{"compound": "Ba3CdSn2O8", "space_group": "Pm", "method": "hybrid DFT (HSE06)", "CBM effective mass [mₑ]": 0.36}
{"compound": "Tl2ZrCl4Br2", "space_group": "C2/m", "method": "SOGGA", "CBM effective mass [mₑ]": 1.73}
{"compound": "Li3AsO4", "space_group": "I-42m", "method": "DFT (PBEsol)", "CBM effective mass [mₑ]": 0.58}
{"compound": "AuCuAl2Te4", "space_group": "I-42m", "method": "hybrid DFT (HSE06)", "CBM effective mass [mₑ]": 0.13}
{"compound": "Ga2AlP2Sb", "space_group": "Cm", "method": "TASK", "CBM effective mass [mₑ]": 0.26}
{"compound": "Al5P2As3", "space_group": "Imm2", "method": "AM05", "remark": "doubtful", "CBM effective mass [mₑ]": 0.33}
{"compound": "CsLiCdO2", "space_group": "P3m1", "method": "r²SCAN+D4", "CBM effective mass [mₑ]": 0.31}
{"compound": "Sc2PbHfO6", "space_group": "R3", "method": "DFT (r2SCAN)", "CBM effective mass [mₑ]": 1.09}
{"compound": "BaNb2O6", "space_group": "C2/m", "method": "r²SCAN+D3(BJ)", "CBM effective mass [mₑ]": 1.10}
{"compound": "AgGaCl3Br", "space_group": "P1", "method": "DFT-LDA", "CBM effective mass [mₑ]": 0.38}
{"compound": "CdBeSSe", "space_group": "P3m1", "method": "HISS", "CBM effective mass [mₑ]": 0.29}
{"compound": "BeZn2CdTe4", "space_group": "P-42m", "method": "GLLB-SC", "CBM effective mass [mₑ]": 0.15}
{"compound": "Ag4I3Br", "space_group": "I-42m", "method": "GFN1-xTB (tight binding)", "CBM effective mass [mₑ]": 0.41}
{"compound": "CsKSe", "space_group": "P4_2/mmc", "method": "SG4", "CBM effective mass [mₑ]": 0.34}
{"compound": "La3O4I", "space_group": "P4/mmm", "method": "DFT (PBEsol)", "CBM effective mass [mₑ]": 2.58}
{"compound": "InAlO3", "space_group": "R3m", "method": "TASK", "CBM effective mass [mₑ]": 0.33}